{"formula": "orthorhombic SrLa₃Ti₄O₁₂", "sg": "Pmm2", "case": "neutral lanthanum vacancy (VLa) (site 1 of 3), 40-atom cell, μi = μi(pure element)", "xc": "r2SCAN", "E_form [eV]": 2.5}
{"formula": "SrSbAsO6", "sg": "P312", "case": "neutral Cu interstitial, 27-atom cell, from the pure elements", "xc": "HSE06", "remark": "doubtful: it includes the strain energy of another functional's geometry", "E_form [eV]": 3.4}
{"formula": "triclinic Ge₆S₃SeTe₂", "sg": "P1", "case": "neutral selenium antisite on the tellurium site (SeTe) (site 1 of 2), 24-atom cell, μi = μi(pure element)", "xc": "PBEsol", "E_form [eV]": -0.4}
{"formula": "Rb2ThSnS4", "sg": "P2/m", "case": "neutral S vacancy (next to 2 Sn and 1 Th), 32-atom cell, from the pure elements", "xc": "HSE06", "E_form [eV]": 3.6}
{"formula": "tetragonal Ni₉Ge₂As", "sg": "P4/mmm", "case": "neutral germanium antisite on the nickel site (GeNi) (site 4 of 4), 48-atom cell, μi = μi(pure element)", "xc": "HSE06", "remark": "doubtful: it includes the strain energy of another functional's geometry", "E_form [eV]": 0.8}
{"formula": "trigonal NbTi₂C₃", "sg": "P3̄m1", "case": "neutral titanium vacancy (VTi), 24-atom cell, μi = μi(pure element)", "xc": "r²SCAN+D3(BJ)", "E_form [eV]": 8.4}
{"formula": "NiAlSn", "sg": "F-43m", "case": "neutral Sn vacancy, 24-atom cell, from the pure elements", "xc": "PET-OMat-S (machine-learned potential)", "E_form [eV]": 2.5}
{"formula": "tetragonal Mg₂AgGeTe₄", "sg": "I4̄2m", "case": "neutral silver vacancy (VAg), 32-atom cell, μi = μi(pure element)", "xc": "LDA", "remark": "doubtful: it includes the strain energy of another functional's geometry", "E_form [eV]": 0.3}
{"formula": "Rb2MgCl2Br2", "sg": "I4/mmm", "case": "neutral Br vacancy, 35-atom cell, from the pure elements", "xc": "SCAN+rVV10", "remark": "doubtful: it includes the strain energy of another functional's geometry", "E_form [eV]": 4.6}
{"formula": "ZrSHBr", "case": "neutral Zr vacancy in a sheet, 48-atom cell, from the pure elements", "xc": "r²SCAN+rVV10", "E_form [eV]": 6.1}
{"formula": "rhombohedral ScIn₂Ga₂N₅", "sg": "R3m", "case": "neutral fluorine at an interstitial site (Fᵢ), 30-atom cell, μi = μi(pure element)", "xc": "HSE06", "remark": "doubtful: it includes the strain energy of another functional's geometry", "E_form [eV]": 0.3}
{"formula": "α-niobium(IV) oxide", "sg": "I4₁/a", "case": "neutral hydrogen at an interstitial site (Hᵢ), oxygen-rich, 48 atoms/cell", "xc": "HSE06", "remark": "doubtful: it includes the strain energy of another functional's geometry", "E_form [eV]": 1.2}